Computed values

## YCu2Al (space group P6_3/mmc, No. 194)
DFT-r2SCAN results
interband part of Im ε(ω) at a photon energy of 3 eV: 8.5
interband part of Im ε(ω) at a photon energy of 5 eV: 8.2

## Ni3Au2In2 (space group R-3m, No. 166)
DFT-r2SCAN results
interband part of Im ε(ω) at a photon energy of 0.5 eV: 57
interband part of Im ε(ω) at a photon energy of 0.75 eV: 26
interband part of Im ε(ω) at a photon energy of 1 eV: 23
interband part of Im ε(ω) at a photon energy of 1.25 eV: 19
interband part of Im ε(ω) at a photon energy of 1.5 eV: 16
interband part of Im ε(ω) at a photon energy of 2 eV: 11

## Y2MgZr3N6 (space group C2/m, No. 12)
DFT-r2SCAN results
interband part of Im ε(ω) at a photon energy of 3 eV: 2.6
interband part of Im ε(ω) at a photon energy of 5 eV: 3.6

## CaNi4Cu8 (space group I4/mmm)
DFT-r2SCAN results
interband part of Im ε(ω) at a photon energy of 0.5 eV: 95
interband part of Im ε(ω) at a photon energy of 0.75 eV: 57
interband part of Im ε(ω) at a photon energy of 1 eV: 33
interband part of Im ε(ω) at a photon energy of 1.25 eV: 26
interband part of Im ε(ω) at a photon energy of 1.5 eV: 22
interband part of Im ε(ω) at a photon energy of 2 eV: 17

## MgPd3Zn2 (space group P4/mmm)
DFT-r2SCAN results
interband part of Im ε(ω) at a photon energy of 0.5 eV: 25
interband part of Im ε(ω) at a photon energy of 0.75 eV: 40
interband part of Im ε(ω) at a photon energy of 1 eV: 24
interband part of Im ε(ω) at a photon energy of 1.25 eV: 16
interband part of Im ε(ω) at a photon energy of 1.5 eV: 12
interband part of Im ε(ω) at a photon energy of 2 eV: 10

## La2Cu4Sn3Ge (space group P-4m2)
DFT-r2SCAN results
interband part of Im ε(ω) at a photon energy of 0.5 eV: 73
interband part of Im ε(ω) at a photon energy of 0.75 eV: 34
interband part of Im ε(ω) at a photon energy of 1 eV: 22
interband part of Im ε(ω) at a photon energy of 1.25 eV: 17
interband part of Im ε(ω) at a photon energy of 1.5 eV: 16
interband part of Im ε(ω) at a photon energy of 2 eV: 18

## Ba2MgRuO6 (space group Fm-3m, No. 225)
DFT-r2SCAN results
interband part of Im ε(ω) at a photon energy of 3 eV: 4.2
interband part of Im ε(ω) at a photon energy of 5 eV: 1.1

## Au5Sn4Sb (space group R-3m, No. 166)
DFT-r2SCAN results
interband part of Im ε(ω) at a photon energy of 3 eV: 6.2
interband part of Im ε(ω) at a photon energy of 5 eV: 3.0